Crystal	Space group	Case	Functional	Remark	Formation enthalpy [eV]
CsKAgSb	Ama2	V(K)×, 32 atoms per supercell, pure elements as reference	MS0	doubtful: it includes the strain energy of another functional's geometry	1.43
NbCo₄Pt	F4̄3m	Pt(Co)×, 24 atoms per supercell, pure elements as reference	SevenNet-0 (machine-learned potential)	-	-0.43